Simulation summary

Q: What does r²SCAN+rVV10 give for BiSb2Se5 (P21/m)?
A: The calculated density is 6.17 g/cm3, the energy relative to competing phases is 32 meV/atom and the atomisation energy per atom is 2.99 eV per atom.

Q: What does r2SCAN give for Li7AsO2 (Fd-3m)?
A: The calculated density is 2.38 g/cm3, the energy relative to competing phases is 137 meV/atom and the atomisation energy per atom is 3.34 eV per atom.

Q: What does r2SCAN give for Zr2Nb6Mn9Be2 (P-6m2) (no spin)?
A: The heat of formation is 0.08 eV per atom.

Task: estimate the HSE06 result for NaSi2N3 (Cmc21).
Answer: magnetization M 0.00 μ_B/atom